First-principles data

Q: What does transition-state theory on r²SCAN+rVV10 give for tetrakis(dimethylamido)titanium adsorbed on a-Al2O3 (7.2 OH/nm²) (1.11 nm² supercell, gas pressure 10 Pa) (remark: not checked against measurements; one patch of a glass that a learned potential made; the slab has a lower form)?
A: The log10 of the equilibrium fractional coverage by the intact molecule, ignoring reactions (250 °C) is -4.3.